formula & space group & case & method & EPC constant λ (r2SCAN, SOC-corrected where applicable) \\
\hline
NaCaGa4P4 & P-3m1 & spin-orbit: if heavy & linear response in r2SCAN & 0.55 \\
RuFe$_4$Si$_5$ & Pmma & spin-orbit: if heavy & linear response in r2SCAN & 0.08 \\
Mo$_4$BP$_3$ & P6$_3$/mmc & spin-orbit: if heavy & linear response in r2SCAN & 0.61 \\
CuBa & P6$_3$/mmc & spin-orbit: if heavy & linear response in r2SCAN & 0.18 \\
TiNbV3Mo & R3m & spin-orbit: if heavy & linear response in r2SCAN & 0.71 \\
Rh$_9$La$_3$SiB$_5$ & P-62m & spin-orbit: if heavy & linear response in r2SCAN & 0.71 \\
Cu$_3$SiH & Pm-3m & spin-orbit: if heavy & linear response in r2SCAN & 0.57 \\
Ca3CdO & Pm-3m & spin-orbit: if heavy & linear response in r2SCAN & 0.27 \\
ScGe & Cmcm & - & linear response in r2SCAN & 0.27 \\
NbBe2C2 & P-3m1 & spin-orbit: if heavy & linear response in r2SCAN & 0.63 \\
Mo2GaB & P63/mmc & spin-orbit: if heavy & linear response in r2SCAN & 0.32 \\
In$_2$NbTi$_2$Ca & P4/mmm & spin-orbit: if heavy & linear response in r2SCAN & 0.55 \\